r2SCAN predicts that W in Im-3m (in compression along [110], other stresses relaxed) has a distance between the W-W neighbours that the load stretches most (at 0% compressive strain) of 3.167 Å, a distance between the W-W neighbours that the load stretches most (at 0.8% compressive strain) of 3.173 Å, a distance between the W-W neighbours that the load stretches most (at 2% compressive strain) of 3.184 Å, a distance between the W-W neighbours that the load stretches most (at 4% compressive strain) of 3.204 Å, a distance between the W-W neighbours that the load stretches most (at 6% compressive strain) of 3.232 Å and a distance between the W-W neighbours that the load stretches most (at 8% compressive strain) of 3.267 Å.